Calculated properties

We ran DFT (LDA) on ordered ZnS₀.₂₅Se₀.₂₅Te₀.₅ (R3m, No. 160) and found that its computed minimum vertical band gap is 0.435 eV.